First-principles data

Crystal, Space group, Case, Theory, Remark, Binding energy (positive if they attract) (Si_Hf(-2) + Ti_Hf(-2) → Si_Hf–Ti_Hf(-4)) [eV]
HfO2, Pca21, Si on Hf's site next to Ti on Hf's site, DFT (r2SCAN), Si_Hf–Ti_Hf(-4) may not be converged, -0.32